r²SCAN run on (11-2) CuNi3O6 surface [P-1] finished: surface energy γ = 1.08 J/m2
r2SCAN+rVV10 run on CeSb2 [Cmce], (001) surface finished: surface energy γ = 0.90 J/m2